DFT results

According to PBEsol, LaCu2HgSi [I4mm] (on the lattice of LaZn2HgSi) (remark: without LO-TO splitting) has a highest zone-center phonon of 303 cm⁻¹.
At the SCAN+rVV10 level, MoNi₂Al [P4/mmm] shows a formation energy of -0.4 eV per atom.
At the LDA+SOC level, VPd2Zn [P4/mmm] shows a density of states within about 0.2 eV of the Fermi level of 0.621 states/eV per atom and a mean Fermi velocity of 4.103 10⁵ m/s.
According to LDA, ZrPd3 [Pm-3m] has a density of states within about 0.2 eV of the Fermi level of 0.422 states/eV per atom and a mean Fermi velocity of 2.484 10⁵ m/s.
According to r2SCAN, Cs6Au2I3Br [C2] (remark: doubtful) has a hole mass (harmonic mean over directions) of 2.188 m_e.
According to PBE0-1/3, In₄Al₂NSbAs₄ [Pm] (uniaxial strain ∥ [100]: +0.5%) has an energy relative to the unstrained cell of 0.186 meV/atom and a uniaxial stress, positive in tension of 0.464 GPa.
At the HSE06 level, MnGa [Cmcm] (+3.6% shear strain between [100] and [010]) (remark: without LO-TO splitting) shows a highest zone-center phonon of 217 cm⁻¹.
At the PBEsol level, Zn4SnS5 [I4/mmm] shows a formation energy of -0.5 eV per atom.
At the LDA level, SnSi6C [P3m1] (at 15 GPa) shows a volume of 16 Å³ per atom.
At the PBEsol level, Ag2InGaSeTe3 [P1] shows a lowest optical phonon at the zone centre (negative if imaginary) of 28.79 cm⁻¹.
According to r2SCAN, BaTiF₆ [R3̄m] has a volume of 14 Å³ per atom.
According to r2SCAN, Si5C [I-4m2] has a volume of 16 Å³ per atom.
According to r2SCAN, Nb₂Co₃Rh₃ [Fmmm] has a density of states within about 0.4 eV of the Fermi level of 0.748 states/eV per atom, a highest zone-centre vibration of the computed cell of 273.8 cm⁻¹ and an energy of mixing from NbRh3 and NbCo3 in the Pm-3m structure of 35.68 meV/atom.
According to r2SCAN, YCuInAl₄ [P4/mmm] has a resistivity from phonons at 300 K (in the basal plane) of 14.85 μΩ cm, a resistivity from phonons at 300 K (along c) of 25.16 μΩ cm, an electron-phonon coupling constant λ of 0.445 and an electrons' mean free path at 300 K of 8.781 nm.
According to HSE06, ordered CuIn₀.₅Ga₀.₅Se₂ [I4̄] has a calculated band gap of 1.1 eV.
At the r2SCAN+D3(BJ) level, NbS₂F₂ [P1̄] (remark: doubtful) shows a hole mass (harmonic mean over directions) of 3.696 m_e.